Crystal, Symmetry, System, Theory, Remark, Result, experiment
VCo2Sn, Fm-3m, -, WC, -, density of states within about 0.2 eV of the Fermi energy 1.095 states/eV per atom; Fermi velocity averaged over the Fermi surface 1.532 10⁵ m/s; spin polarisation near the Fermi level 59.24 %; largest atomic spin magnetic moment 1.008 μB, -
rhombohedral KInPI, "R3m, #160", -, PBEsol, -, formation energy -0.64 eV per atom, -
zinc-blende CdS, "F-43m, #216", -2% [001] uniaxial strain, PBE, -, calculated band gap 1.09 eV, "unstrained CdS (sphalerite, F-43m): band gap = 2.42 eV (298 K)"
CoNiC2, P4/mmm, on the lattice of CoNiB2, LDA, -, density of states within about 0.2 eV of the Fermi energy 0.679 states/eV per atom; Fermi velocity averaged over the Fermi surface 4.175 10⁵ m/s; spin polarisation near the Fermi level -13.41 %; largest atomic spin magnetic moment 0.662 μB, -
tetragonal Sr3HfZr2O9, "P4/mmm, #123", -1% [001] uniaxial strain, r2SCAN, -, m_e* 0.52 m₀, -
Sc3Ga2N5, C2/m, -2.25% biaxial strain in the (100) plane, PBEsol, -, orientationally averaged effective hole mass (harmonic average) 0.444 m₀; strain energy E_s 15.52 meV per atom; ⟨σ_∥⟩ (tension positive) -10.65 GPa, -
B2 TiRu, Pm-3m, -, PBEsol, without LO-TO splitting, highest-frequency Γ mode without LO–TO splitting 230 cm^-1, -
tetragonal LaLuAl2O6, "P4/mmm, #123", -, PBE, -, calculated band gap 3.26 eV, -